DFT results

formula  space group  case  method  remark  result
Al<sub>2</sub>Te<sub>5</sub>  I4/m  -  r2SCAN+rVV10  -  theoretical density 5.14 g/cm³; decomposition energy ΔE<sub>d</sub> (compound minus competing phases) -9 meV per atom; atomization energy per atom 3.22 eV atom⁻¹
Ti<sub>4</sub>TaS<sub>5</sub>  P-6m2  -  GGA-PBEsol  -  theoretical density 6.14 g/cm³; electronic DOS g(E<sub>F</sub>) 0.48 per eV per atom
Na3LuAt6  C2/m  -  r²SCAN  -  net magnetic moment μ 0.0 Bohr magnetons per atom
Li<sub>6</sub>TaTe<sub>4</sub>I<sub>3</sub>  R3  -  r²SCAN  -  net magnetic moment μ 0.0 Bohr magnetons per atom
CuMg<sub>5</sub>O<sub>6</sub>  Pmma  -  r2SCAN+U  the magnetic order is undecided  net magnetic moment μ 0.1 Bohr magnetons per atom
α-LiBO<sub>2</sub>  -  (001) surface  r²SCAN  -  surface energy 0.3 J/m2
Li<sub>2</sub>In<sub>3</sub>Ge<sub>3</sub>  P-3m1  (01-12) surface  GGA-PBEsol  -  surface energy 0.6 J/m2
BaCaCd2Sn2P4  R3m  temperature: 600, bands: hse06, carriers: holes, doping: 19  r2SCAN's bands fitted to HSE06's (with spin-orbit coupling)  -  band gap used in the calculation (HSE06 with spin-orbit coupling) 0.39 eV
ZnSiSbAs  Cc  -  HSE  -  heat of formation -0.1 eV atom⁻¹
LiCu<sub>2</sub>Bi<sub>8</sub>Sb  P3m1  -  HSE06, intrinsic part, bands filled at 300 K  -  HSE06 SHC 692 ħ/e S/cm; HSE06 intrinsic SHC for a spin current polarized along its flow direction 113 ħ/e S/cm
Rh<sub>2</sub>Te  I4/mmm  (114) surface  r²SCAN  -  surface energy 1.0 J/m2
α-AgGaO2  R-3m  temperature: 300, carriers: electrons, doping: 19  AMSET in r2SCAN with spin-orbit coupling  -  AMSET-calculated electron mobility μ<sub>e</sub> at 300 K 200 cm2/V·s; thermoelectric power from AMSET for 10¹⁹ electrons/cm³ at 300 K -161 μV K⁻¹; peak n-type thermoelectric power factor S²σ at 300 K from AMSET 5.0 μW/(cm K²)
Ag2ZnSiO4  I-4  -  HSE06 with spin-orbit coupling where it matters  -  electron effective mass 0.37 m_0
Ho<sub>5</sub>In<sub>3</sub>Al  P6<sub>3</sub>/mcm  -  GGA-PBEsol  -  heat of formation -0.4 eV atom⁻¹
WIrGa  F-43m  (311) surface  r²SCAN  -  surface energy 2.6 J/m2
Ge<sub>4</sub>Te<sub>3</sub>Se  R3m  temperature: 900, bands: hse06, carriers: electrons, doping: 19  AMSET without the carriers' screening of phonons (r2SCAN's bands fitted to HSE06's, with spin-orbit coupling)  -  polar optical phonon scattering rate of electrons in the pure crystal at 900 K 52.0 per ps; thermoelectric power from AMSET for 10¹⁹ electrons/cm³ at 900 K -353 μV K⁻¹
AgGaTeS  Pna2<sub>1</sub>  temperature: 900, bands: hse06, carriers: electrons, doping: 19  phonons at Γ and the response to a field (r2SCAN)  -  low-frequency dielectric constant used as input to AMSET 10.7; effective polar optical phonon energy 29 meV
Hg<sub>2</sub>SnSiP<sub>4</sub>  I-4  -  r2SCANh  -  heat of formation -0.1 eV atom⁻¹
CdGa<sub>18</sub>P<sub>18</sub>S  R3  no spin  r2SCANh  -  calculated electronic band gap 2.4 eV
MgBeH4  I41/amd  -  HSE  -  calculated electronic band gap 5.1 eV
Gd2Mo4O15  P-1  -  r²SCAN  -  theoretical density 4.88 g/cm³; decomposition energy ΔE<sub>d</sub> (compound minus competing phases) 0 meV per atom; atomization energy per atom 6.07 eV atom⁻¹
AlSb  F-43m  -  perturbation theory (r2SCAN)  -  high-frequency dielectric constant used as input to AMSET 10.2
Pt<sub>5</sub>P<sub>5</sub>HS<sub>5</sub>Cl<sub>2</sub>  Cc  gap: HSE06  r2SCAN with the gap of HSE06, with independent particles  -  thickness needed to block 193 nm light to OD 3 70 nm; film refractive index at 193 nm 2.08; k<sub>film</sub>(193 nm) 1.51
NaTaVCo<sub>2</sub>Sb<sub>3</sub>  P3m1  -  r²SCAN  -  theoretical density 7.58 g/cm³; atomization energy per atom 4.13 eV atom⁻¹